Calculations on the reaction Si3H8(g) + H* → SiH3* + Si2H6(g) (exchange with a surface group; the two bonds swap partners) at a surface Sn atom next to Ge on H-covered Ge(001)-2×1 (2.56 nm² cell) with ωB97M-V//r2SCAN+rVV10 (remark: not checked against measurements) yield an E_ads before reaction (negative = bound) of -0.59 eV, a reaction energy ΔE, separated reactants → separated products of -0.45 eV, a reaction energy from separated reactants to adsorbed products, before desorption of -0.84 eV and a product desorption energy of 0.39 eV. Calculations on C on O's site with added H near the interface of amorphous Al2O3 on bixbyite In2O3(001) (6.2 Å into the bixbyite In2O3 from interface 1) with HSE06 (remark: one site in one model; includes a wider rearrangement of the stack; an unsure charge correction; its depth differs with its charge; the passivant doesn't stay bonded at the defect; not checked against measurements) yield an energy released on capturing an isolated hydrogen atom from vacuum (EF − EV = 0 in bixbyite In2O3) of 4.02 eV and a BE w.r.t. free H atom (positive = bound, midgap EF in bixbyite In2O3) of 2.72 eV. Calculations on the reaction MoCp(CO)2(NO)* → MoCp(CO)(NO)* + CO* on Mo(110) precovered with 4.6 NH per nm² (supercell area of 1.75 nm²) with optB88-vdW//rev-vdW-DF2 (remark: the same calculation in rev-vdW-DF2 missed its lab check on clean surfaces' barriers; an adsorbed state may be short-lived) yield an activation energy (Ea) relative to the adsorbed reactant state of 0.45 eV. With RPBE//r2SCAN+rVV10, we obtain for the etch step (*Si)2(*SiH)SiF + HF(g) + H2O(g) → (*Si)2SiF2 + *SiH2 + H2O(g) (HF breaking the Si-Si dimer bond, with H2O as the proton's relay; biaxially strained by +2%) on (2×1)-reconstructed Si(100) surface with each dimer atom capped by a single H (cell area 1.23 nm²) (remark: not checked against measurements) a total binding energy of the two coadsorbed reactants relative to the free molecules and surface (negative if bound) of -0.33 eV.